First-principles data

Formula  System  Method  Remark  Nearest-neighbor C-Rh distance (shortest) [angstrom]  net Bader charge of the C solute atom [e]  Normal expansion relative to the clean grain boundary [angstrom]
C-decorated Σ5 (310)[001] symmetric tilt GB in face-centred cubic Rh  interstitial, 4.38 solute atoms per nm²  r2SCAN  the solute changed the boundary's structure  1.88  -0.55  0.20